First-principles data

| Crystal | System | Method | Remark | Effective coordination of Ta atoms | Mean bond distance of Ta to its bonded neighbours [Å] | Effective coordination of Hf atoms | Mean bond distance of Hf to its bonded neighbours [Å] | Effective coordination of Ba atoms | Mean bond distance of Ba to its bonded neighbours [Å] |
|---|---|---|---|---|---|---|---|---|---|
| HfO₂ in the orthorhombic Pbcn structure with 3.12% Ba and 6.25% Ta substitution on the cation sublattice | stress-free, one quasi-random Hf29Ta2BaO64 cell | r²SCAN+rVV10 | - | 5.9 | 2.016 | 5.8 | 2.081 | 6.7 | 2.533 |
| HfO₂ in the tetragonal P42/nmc phase with 6.25% barium and 12.5% tantalum substitution on the cation sublattice | stress-free, one quasi-random Hf26Ta4Ba2O64 cell | r²SCAN+rVV10 | the tetragonal cell is distorted, and is tetragonal only on average | 5.9 | 2.007 | 6.4 | 2.127 | 7.9 | 2.568 |